Calculated properties

Pb2CdSn2S5 [R-3m] by r²SCAN → lowest optical phonon at the zone centre (negative if imaginary) 22.10 cm⁻¹
full-Heusler Sr2AuBi by GGA-PBEsol → lowest optical phonon at the zone centre (negative if imaginary) 36.27 cm⁻¹